Simulation summary

2H polytype of MoTe2 (P63/mmc) with oxygen replacing 6.25% of the tellurium (1.6×10²¹ dopant atoms per cm³), bulk layered crystal, periodic array of neutral dopants, at the undoped r2SCAN+rVV10 lattice, no spin-orbit coupling
functional: LAK on r²SCAN+rVV10 geometries
remark: not checked against measurements
band velocity relative to the undoped band's (corrected for the array's band folding, conduction band, at the level that one electron per dopant would reach): 0.64
spectral weight kept by the unfolded band (conduction band, at the level that one electron per dopant would reach): 75 %
share of the band on O (conduction band, at the level that one electron per dopant would reach): 1.5 %
share of the band on the replaced atom before doping (conduction band, at the level that one electron per dopant would reach): 1.1 %

Al-doped CdTe (F-43m, 2.3×10²⁰ cm⁻³, 1.56% of Cd sites substituted), periodic array of neutral dopants, at the undoped r2SCAN+rVV10 lattice, no spin-orbit coupling
functional: LAK on r²SCAN geometries
remark: not checked against measurements
band velocity relative to the undoped band's (corrected for the array's band folding, at the Fermi surface): 0.99
spectral weight kept by the unfolded band (at the Fermi surface): 93 %
share of the band on Al (at the Fermi surface): 2.4 %
share of the band on the replaced atom before doping (at the Fermi surface): 0.7 %

Al-doped InP (F-43m, 3.1×10²⁰ cm⁻³, 1.56% of In sites substituted), periodic array of neutral dopants, at the undoped r2SCAN+rVV10 lattice, no spin-orbit coupling
functional: r²SCAN
remark: not checked against measurements
band velocity relative to the undoped band's (corrected for the array's band folding, conduction band, at the level that one electron per dopant would reach): 0.99
spectral weight kept by the unfolded band (conduction band, at the level that one electron per dopant would reach): 99 %
share of the band on Al (conduction band, at the level that one electron per dopant would reach): 0.5 %
share of the band on the replaced atom before doping (conduction band, at the level that one electron per dopant would reach): 0.9 %

Si-doped BAs (F-43m, 5.7×10²⁰ cm⁻³, 1.56% of As sites substituted), periodic array of neutral dopants, at the undoped r2SCAN lattice, no spin-orbit coupling
functional: TASK on r²SCAN geometries
remark: not checked against measurements
band velocity relative to the undoped band's (corrected for the array's band folding, at the Fermi surface): 0.98
spectral weight kept by the unfolded band (at the Fermi surface): 97 %
share of the band on Si (at the Fermi surface): 1.9 %
share of the band on the replaced atom before doping (at the Fermi surface): 0.9 %